According to r2SCAN+U+rVV10, hexagonal FeInO3 [P63/mmc] has a magnetization allowing for noncollinear spins of 0.00 T and a m_net per magnetic atom (spins free to rotate) of 0.00 Bohr magnetons. According to r2SCAN+U+rVV10, Fe3(OH)9·H2O [R3] has a magnetization allowing for noncollinear spins of 0.00 T and an energy gain of the most stable spin configuration, collinear or otherwise, over ferromagnetic alignment of 121 meV per magnetic atom. According to DFT (r2SCAN), VFe5Ca4O14 [Pma2] has a magnetization allowing for noncollinear spins of 0.08 T and an energy gain of the most stable spin configuration, collinear or otherwise, over ferromagnetic alignment of 248 meV per magnetic atom. At the DFT (r2SCAN) level, hexagonal Mn3Ge [P6_3/mmc] shows a magnetization allowing for noncollinear spins of 0.00 T and an energy gain of the most stable spin configuration, collinear or otherwise, over ferromagnetic alignment of 201 meV per magnetic atom. According to r2SCAN+U, Rh4Fe3MnO12 [P-6m2] has a magnetization allowing for noncollinear spins of 0.00 T and a m_net per magnetic atom (spins free to rotate) of 0.00 Bohr magnetons. At the r2SCAN+U level, Mn3Li2GeO6 [P31m] shows a magnetization allowing for noncollinear spins of 0.00 T and a m_net per magnetic atom (spins free to rotate) of 0.00 Bohr magnetons. According to r2SCAN+U, Ti2Fe2O7 [Cm] has a magnetization allowing for noncollinear spins of 0.00 T and a m_net per magnetic atom (spins free to rotate) of 0.00 Bohr magnetons. According to DFT (r2SCAN), MoNb2Ba2KO9 [P-3m1] has a magnetization allowing for noncollinear spins of 0.00 T and a m_net per magnetic atom (spins free to rotate) of 0.00 Bohr magnetons.